Computed values

Fe2Co3Ge in P-3m1, No. 164 by r2SCAN -> V/N 11.6 Å³ per atom
Sr14Nb6O29 in P1 by HSE06 (remark: without LO-TO splitting) -> maximum zone-center phonon frequency (no LO-TO splitting) 863 cm^-1